trigonal RuTeF [P3m1] | rVV10 | elastic modulus C12: 54.23 GPa | elastic modulus C13: 39.42 GPa | elastic modulus C33: 61.68 GPa | elastic modulus C44: 17.56 GPa | largest atomic spin magnetic moment: 0.938 Bohr magnetons | Voigt-Reuss-Hill Poisson ratio ν_VRH: 0.383
PdNi2Tl [P4/mmm] | DFT-PBEsol | elastic modulus C12: 142.5 GPa | elastic modulus C13: 146.5 GPa | elastic modulus C33: 183.0 GPa | elastic modulus C44: 81.42 GPa | largest atomic spin magnetic moment: 0.289 Bohr magnetons | Voigt-Reuss-Hill Poisson ratio ν_VRH: 0.356
Mn2GaGe [Fm-3m] | DFT-PBEsol | elastic modulus C12: 157.2 GPa | elastic modulus C44: 68.01 GPa | largest atomic spin magnetic moment: 1.350 Bohr magnetons | Voigt-Reuss-Hill Poisson ratio ν_VRH: 0.367 | longitudinal acoustic velocity (polycrystalline average): 5.408 km/s | polycrystalline transverse sound velocity: 2.479 km/s
tetragonal FePdCu2 [P4mm] | DFT-PBEsol | elastic modulus C12: 95.82 GPa | elastic modulus C13: 158.8 GPa | elastic modulus C33: 211.1 GPa | elastic modulus C44: 109.6 GPa | largest atomic spin magnetic moment: 2.782 Bohr magnetons | Voigt-Reuss-Hill Poisson ratio ν_VRH: 0.330
cubic ScNiCoIn [F-43m] | GAM | elastic modulus C12: 67.58 GPa | elastic modulus C44: 91.22 GPa | largest atomic spin magnetic moment: 1.147 Bohr magnetons | Voigt-Reuss-Hill Poisson ratio ν_VRH: 0.212 | longitudinal acoustic velocity (polycrystalline average): 5.240 km/s | polycrystalline transverse sound velocity: 3.167 km/s
tetragonal CoRh2Pt [I-4m2] | DFT-PBEsol | elastic modulus C12: 221.1 GPa | elastic modulus C13: 192.2 GPa | elastic modulus C33: 404.1 GPa | elastic modulus C44: 168.7 GPa | largest atomic spin magnetic moment: 1.797 Bohr magnetons | Voigt-Reuss-Hill Poisson ratio ν_VRH: 0.280
rhombohedral EuIrCuZn [R3m] | DFT-PBEsol | elastic modulus C12: 74.24 GPa | elastic modulus C13: 24.85 GPa | elastic modulus C33: 101.6 GPa | elastic modulus C44: 21.06 GPa | largest atomic spin magnetic moment: 6.633 Bohr magnetons | Voigt-Reuss-Hill Poisson ratio ν_VRH: 0.291
L12 VNi3 [Pm-3m] | DFT-PBEsol | elastic modulus C12: 185.4 GPa | elastic modulus C44: 127.2 GPa | largest atomic spin magnetic moment: 0.836 Bohr magnetons | Voigt-Reuss-Hill Poisson ratio ν_VRH: 0.310 | longitudinal acoustic velocity (polycrystalline average): 6.524 km/s | polycrystalline transverse sound velocity: 3.423 km/s